First-principles data

the gas-phase reaction Al(CH3CH(CH3)O)(CH3)2 + cyclo[OSiH2OSiH2OSiH2] → Al(OSiH2OSiH2OSiH2OCH(CH3)2)(CH3)2, second reactant: a molecular model of a siloxane ring of three Si; surface modeled: silica by r2SCAN-D4//ωB97X-D3(BJ) (remark: not checked against measurements; the new group bends back onto the metal, which a surface may not allow; the bond is only partly broken in the product) -> reaction enthalpy ΔH_r (298 K) -124.8 kJ/mol
the gas-phase reaction Co(Me-amd)2 → CoH(Me-amd) + CH3NC(CH3)NCH2, Me-amd: N,N'-dimethylacetamidinate by rev-vdW-DF2//PBE0-D3(BJ) (remark: not checked against measurements; a ground state's spin is unsure) -> heat of reaction, ΔH, at 298 K 251.2 kJ/mol
gas-phase reaction Al(CH3CH(CH2)CH3)2F → Al(CH3CH(CH2)CH3)(CH3)F + CH3CHCH2 by PBE0-D3(BJ) (remark: not checked against measurements) -> heat of reaction, ΔH, at 298 K 87.9 kJ/mol, Δ_rS(298 K, 1 bar) 188 J/(mol K)
homogeneous gas reaction AlCl3 + CH3 → AlCl2 + CH3Cl (abstraction route) by PBE0-D3(BJ)//ωB97X-D3(BJ) -> reaction enthalpy ΔH_r (298 K) 119.8 kJ/mol
gas-phase reaction Fe(dmap)2 + H2O → Fe(OH)(dmap) + Hdmap, dmap: 1-dimethylamino-2-propoxo by ωB97M(2)//PBE0-D3(BJ) (remark: not checked against measurements; a ground state's spin is unsure) -> ΔrH(298 K) 62.2 kJ/mol
the gas-phase reaction RuCp2 + Si(CH3)(OSiH3)3 → Ru(CH3)Cp + Si(OSiH3)3(cyclo[CHCHCHCHCH]), second reactant: a molecular model of a methyl; surface modeled: a low-k organosilicate by PW6B95-D3(BJ)//ωB97X-D3(BJ) (remark: not checked against measurements) -> reaction enthalpy ΔH_r (298 K) 367.9 kJ/mol
gas-phase reaction Co(acac)2 + NH3 → Co(NH2)(acac) + Hacac, acac: acetylacetonato by PBE0-D3(BJ) (remark: not checked against measurements) -> ΔrH(298 K) 148.2 kJ/mol, entropy change of the reaction at 298 K and 1 bar 66 J/(mol K)
the gas-phase abstraction ReCl5 + SiH3 → ReCl4 + SiH3Cl by CCSD(T)//ωB97X-D3(BJ) (remark: the same calculation in ωB97M-V missed its lab check on transition metals' reaction enthalpies; strong spin-orbit coupling is left out) -> reaction enthalpy ΔH_r (298 K) -191.2 kJ/mol
the gas-phase reaction Co(acac)3 + H2 → CoH(acac)2 + Hacac, acac: acetylacetonato by ωB97M(2)//PBE0-D3(BJ) (remark: not checked against measurements) -> ΔrH(298 K) 91.4 kJ/mol
gas-phase reaction Ru(EtCp)(dmpd) + H2 → Ru(EtCp)H + Hdmpd, dmpd: 2,4-dimethylpentadienyl by ωB97M-V//PBE0-D3(BJ) (remark: not checked against measurements; unsure, as CCSD(T) disagrees) -> ΔrH(298 K) 268.9 kJ/mol, ΔG_rxn at 298 K and 1 bar 233 kJ/mol, ΔG_rxn at 500 K and 1 bar 210 kJ/mol, ΔG_rxn at 700 K and 1 bar 189 kJ/mol
vapor-phase conversion of WOCl4 and AlH(CH3)2 into WH(O)Cl3 and Al(CH3)2Cl by exchange of ligands by r2SCAN-D4//ωB97X-D3(BJ) (remark: not checked against measurements) -> reaction enthalpy ΔH_r (298 K) -89.0 kJ/mol
vapor-phase conversion of TaBr5 and BH3 into TaHBr4 and BH2Br by exchange of ligands by ωB97M-V//ωB97X-D3(BJ) (remark: not checked against measurements) -> reaction enthalpy ΔH_r (298 K) 19.3 kJ/mol, reaction Gibbs energy Δ_rG at 100 °C and 1 bar 8.2 kJ/mol, reaction Gibbs energy Δ_rG at 200 °C and 1 bar 5.2 kJ/mol, reaction Gibbs energy Δ_rG at 300 °C and 1 bar 2.2 kJ/mol, reaction Gibbs energy Δ_rG at 400 °C and 1 bar -0.8 kJ/mol